Computed values

HSE06+D3(BJ) gives LiBiGe2O6 (P4/mmm) (at 9 GPa) a calculated VBM–CBM gap of 2.84 eV.